Crystal & System & Method & Remark & Partial charge (Bader) on the reacting silicon at the transition state [e] & Partial charge (Bader) on the reacting oxygen at the transition state [e] & Partial charge (Bader) on the reacting chlorine at the transition state [e] & Partial charge (Bader) on the reacting hydrogen at the transition state [e] \\
\hline
bare α-quartz SiO$_2$(0001) closed by siloxane bridges & etch step (*O)3SiF + HCl(g) → (*O)2SiClF + *OH (HCl breaking the Si-O back bond; once the site has reacted with 1 HF), 1.44 nm² supercell & r²SCAN+rVV10 & charges from the smooth valence density & 3.22 & -1.56 & -0.66 & 0.63 \\